Calculated properties

With vdW-DF-cx, we obtain for GeSc2Te4 [I-4] a formation energy from the elements of -0.63 eV atom⁻¹. With DFT (r2SCAN), we obtain for Zn-site Mg (site 2 of 2) in CaZn [P63/mmc, No. 194] (site fraction 1/16) an electronic density of states near the Fermi level (within about 0.4 eV) of 0.719 states/eV per atom. With DFT (PBEsol), we obtain for a neutral Se-on-Nb antisite in Na3NbS2Se2 [Fmm2, No. 42] (vs. pure elements, 32 atoms/cell) an energy of formation of 3.90 eV. Calculations on Sc-site Lu (site 2 of 3) in Sc3HfC2Sb2 [P3m1, No. 156] (site fraction 1/12) with N12-SX yield an electronic density of states near the Fermi level (within about 0.4 eV) of 0.352 states/eV per atom.